Simulation summary

baddeleyite-type hafnium oxide, Mo_Hf, charge +1, spin 1/2, about C1 symmetry, nucleus: Hf with 7 O at 2.03 to 2.24 Å, 3.29 Å from the atom with the most spin by r2SCAN on HSE06 geometries → N↑ − N↓ in the atom's Voronoi cell 0.001 electrons
aluminum nitride (AlN), Si_N, charge +1, spin 1, about Cs symmetry, nucleus: Si with 4 Al at 2.26 to 2.41 Å, part of the defect and with the most spin by HSE06 → N↑ − N↓ in the atom's Voronoi cell 0.958 electrons, net s-electron spin within the atom's projector augmented-wave sphere 0.012 electrons, local p-channel spin population (PAW-sphere projection) 0.446 electrons, integrated d spin density inside the atomic PAW sphere 0.008 electrons
α-quartz silica, Fe_i, charge +1, spin 3/2, about C2 symmetry, nucleus: Si with 4 O at 1.60 to 1.65 Å, 3.25 Å from the atom with the most spin, mean of 2 alike by HSE06 → N↑ − N↓ in the atom's Voronoi cell 0.001 electrons
diamond cubic Si (space group Fd-3m), interstitial Al, charge +2, spin 1/2, about Td symmetry, nucleus: Si with 4 Si at 2.36 to 2.43 Å and 1 Al at 2.48 Å, 2.48 Å from the atom with the most spin, mean of 4 alike by r2SCAN on HSE06 geometries → N↑ − N↓ in the atom's Voronoi cell 0.024 electrons
gallium nitride (GaN), (P_N–F_i) defect complex, charge 0, spin 1/2, about Cs symmetry, nucleus: F with 1 P at 2.07 Å, 3 Ga at 2.08 to 2.11 Å and 2 N at 2.36 Å, part of the defect, 2.07 Å from the atom with the most spin by r2SCAN on HSE06 geometries (remark: this charge is never the stable one) → N↑ − N↓ in the atom's Voronoi cell 0.132 electrons
sinoite (disilicon dinitride oxide), (C_N–V_N) defect complex, charge -1, spin 1/2, about C1 symmetry, nucleus: Si with 1 O at 1.66 Å, 1 N at 1.75 Å and 1 C at 1.76 Å, 2.99 Å from the atom with the most spin by HSE06 → N↑ − N↓ in the atom's Voronoi cell 0.167 electrons, net s-electron spin within the atom's projector augmented-wave sphere 0.028 electrons, local p-channel spin population (PAW-sphere projection) 0.046 electrons, integrated d spin density inside the atomic PAW sphere 0.013 electrons
4H-silicon carbide, (As_Si–O_i) defect complex, 4H polytype, charge 0, spin 1/2, on the quasi-cubic site of Si, about C1 symmetry, nucleus: Si with 4 C at 1.88 to 1.89 Å, 2.73 Å from the atom with the most spin by r2SCAN on HSE06 geometries (remark: this charge is never the stable one; probably depends on the cell's size) → N↑ − N↓ in the atom's Voronoi cell 0.055 electrons
HZO (HfZrO4) (space group Pc), (V_Hf–V_O) defect complex, polar orthorhombic phase, Hf and Zr in alternate (001) planes, charge -3, spin 1/2, on the O site with 2 Hf and 1 Zr at a mean 2.11 Å, about C1 symmetry, nucleus: Zr with 7 O at 2.04 to 2.28 Å, 3.55 Å from the atom with the most spin by DD-PBE0 on HSE06 geometries → N↑ − N↓ in the atom's Voronoi cell 0.012 electrons
beta-silicon nitride (space group P63/m), C_i, charge 0, spin 1, about Cs symmetry, nucleus: Si with 3 N at 1.71 to 1.74 Å and 1 C at 1.86 Å, 2.35 Å from the atom with the most spin by HSE06 → N↑ − N↓ in the atom's Voronoi cell 0.054 electrons, net s-electron spin within the atom's projector augmented-wave sphere 0.009 electrons, local p-channel spin population (PAW-sphere projection) 0.018 electrons, integrated d spin density inside the atomic PAW sphere 0.009 electrons
hafnon (hafnium silicate), N_O, charge 0, spin 1/2, about Cs symmetry, nucleus: Hf with 7 O at 2.11 to 2.31 Å and 1 N at 2.27 Å, 2.27 Å from the atom with the most spin by HSE06 → N↑ − N↓ in the atom's Voronoi cell -0.010 electrons, local p-channel spin population (PAW-sphere projection) -0.001 electrons, integrated d spin density inside the atomic PAW sphere -0.011 electrons